compound & case & functional & remark & result \\
\hline
two-atom system of uncharged K and Sr in free space & lowest state found, referenced to the free atoms & scalar-relativistic r2SCAN & not checked against measurements & energy relative to the separated atoms at R = 2 Å 6.201 eV; energy relative to the separated atoms at R = 2.2 Å 3.727 eV; energy relative to the separated atoms at R = 2.4 Å 2.388 eV; energy relative to the separated atoms at R = 2.6 Å 1.602 eV; energy relative to the separated atoms at R = 2.8 Å 1.097 eV; energy relative to the separated atoms at R = 3 Å 0.759 eV \\
two-atom system of uncharged Co and Ge in free space & lowest state found, referenced to the free atoms & scalar-relativistic CCSD(T) & not checked against measurements & energy relative to the separated atoms at R = 1.4 Å 12.25 eV; energy relative to the separated atoms at R = 1.5 Å 6.644 eV; energy relative to the separated atoms at R = 1.6 Å 2.910 eV \\